Simulation summary

oxygen vacancy after addition of 2 H in the near-interface region of Al₂O₃ (amorphous) on In₂O₃(001) (bixbyite), within non-crystalline Al₂O₃, 1.9 Å from interface no. 1 / r²SCAN (remark: one site in one model; shallow levels aren't counted; the passivant doesn't stay bonded at the defect; includes a wider rearrangement of the stack) / stable charge across the gap of bixbyite In2O3: 4 e